1. WSe$_2$ (4 layers, stacked AbA BcB CaC AbA), registry given bottom first, anions in caps: r2SCAN+rVV10 interlayer spacing between layers 1 and 2 from the bottom (nearest atomic planes) 3.280 Å, interlayer spacing between layers 2 and 3 from the bottom (nearest atomic planes) 3.275 Å, interlayer spacing between layers 3 and 4 from the bottom (nearest atomic planes) 3.280 Å
2. 4-layer stack of GaS in AbbA BccB CaaC AbbA stacking, registry given bottom first, anions in caps: optB86b-vdW (remark: not checked against measurements) interlayer spacing between layers 1 and 2 from the bottom (nearest atomic planes) 3.116 Å, interlayer spacing between layers 2 and 3 from the bottom (nearest atomic planes) 3.113 Å, interlayer spacing between layers 3 and 4 from the bottom (nearest atomic planes) 3.115 Å
3. 8-layer WS$_2$ with AbA BcB CaC AbA BcB CaC AbA BcB stacking, registry given bottom first, anions in caps: optB86b-vdW (remark: not checked against measurements) interlayer spacing between layers 1 and 2 from the bottom (nearest atomic planes) 3.067 Å, interlayer spacing between layers 2 and 3 from the bottom (nearest atomic planes) 3.064 Å, interlayer spacing between layers 3 and 4 from the bottom (nearest atomic planes) 3.064 Å, interlayer spacing between layers 4 and 5 from the bottom (nearest atomic planes) 3.064 Å, interlayer spacing between layers 5 and 6 from the bottom (nearest atomic planes) 3.064 Å, interlayer spacing between layers 6 and 7 from the bottom (nearest atomic planes) 3.065 Å
4. 3-layer stack of H-MoTe2 in AbA CaC AcA stacking, registry given bottom first, anions in caps: LDA (remark: not checked against measurements) interlayer spacing between layers 1 and 2 from the bottom (nearest atomic planes) 3.339 Å, interlayer spacing between layers 2 and 3 from the bottom (nearest atomic planes) 3.282 Å
5. 5-layer stack of BN in Ab Bc Cb Ba Ac stacking, registry given bottom first, anions in caps: r2SCAN+rVV10 interlayer spacing between layers 1 and 2 from the bottom (nearest atomic planes) 3.278 Å, interlayer spacing between layers 2 and 3 from the bottom (nearest atomic planes) 3.273 Å, interlayer spacing between layers 3 and 4 from the bottom (nearest atomic planes) 3.261 Å, interlayer spacing between layers 4 and 5 from the bottom (nearest atomic planes) 3.277 Å
6. stack of MoSe2, WSe2 and WSe2 (bottom to top) in AbA BcB CaC stacking, stacking listed bottom to top, anions in uppercase, layers strained to a common in-plane lattice constant: optB86b-vdW (remark: not checked against measurements) interlayer spacing between layers 1 and 2 from the bottom (nearest atomic planes) 3.184 Å, interlayer spacing between layers 2 and 3 from the bottom (nearest atomic planes) 3.198 Å
7. 3-layer stack of InSe in AbbA CaaC AccA stacking, registry given bottom first, anions in caps: rev-vdW-DF2 (remark: not checked against measurements) interlayer spacing between layers 1 and 2 from the bottom (nearest atomic planes) 3.003 Å, interlayer spacing between layers 2 and 3 from the bottom (nearest atomic planes) 3.076 Å
8. few-layer MoSe$_2$ (N = 4) stacked as AbA–BaB–AcA–CaC, registry given bottom first, anions in caps: LDA (remark: not checked against measurements) interlayer spacing between layers 1 and 2 from the bottom (nearest atomic planes) 3.048 Å, interlayer spacing between layers 2 and 3 from the bottom (nearest atomic planes) 3.049 Å, interlayer spacing between layers 3 and 4 from the bottom (nearest atomic planes) 3.047 Å
9. 3-layer stack of MoSi2N4 in AbBcBbA CaAbAaC AbBcBbA stacking, registry given bottom first, anions in caps: rev-vdW-DF2 (remark: not checked against measurements) interlayer spacing between layers 1 and 2 from the bottom (nearest atomic planes) 2.995 Å, interlayer spacing between layers 2 and 3 from the bottom (nearest atomic planes) 2.995 Å
10. a 4-layer stack of MoS2 in AbA BcB AbA BcB stacking, sites lettered from the bottom, anions in capitals: r2SCAN+rVV10 interlayer spacing between layers 1 and 2 from the bottom (nearest atomic planes) 3.102 Å, interlayer spacing between layers 2 and 3 from the bottom (nearest atomic planes) 3.094 Å, interlayer spacing between layers 3 and 4 from the bottom (nearest atomic planes) 3.103 Å
11. 3-layer stack of α-In2Se3 (fourfold side down) in AbBcA BaAcB AbBcA stacking, registry given bottom first, anions in caps: optB86b-vdW (remark: not checked against measurements; rough, as the gap is nearly or fully closed) interlayer spacing between layers 1 and 2 from the bottom (nearest atomic planes) 2.985 Å, interlayer spacing between layers 2 and 3 from the bottom (nearest atomic planes) 2.984 Å
12. MoS$_2$(bottom)/WS$_2$(middle)/MoS$_2$(top) trilayer in AbA CaC AbA registry, stacking listed bottom to top, anions in uppercase, layers strained to a common in-plane lattice constant: LDA (remark: not checked against measurements) interlayer spacing between layers 1 and 2 from the bottom (nearest atomic planes) 2.916 Å, interlayer spacing between layers 2 and 3 from the bottom (nearest atomic planes) 2.916 Å
13. a stack of α-In2Se3-type In2S3 (fourfold side up), α-In2Se3-type In2S3 (fourfold side down) and α-In2Se3-type In2S3 (fourfold side down) (bottom to top) in AcBbA BcCaB CaAbC stacking, sites lettered from the bottom, anions in capitals: LDA (remark: not checked against measurements; rough, as the gap is nearly or fully closed) interlayer spacing between layers 1 and 2 from the bottom (nearest atomic planes) 2.824 Å, interlayer spacing between layers 2 and 3 from the bottom (nearest atomic planes) 2.733 Å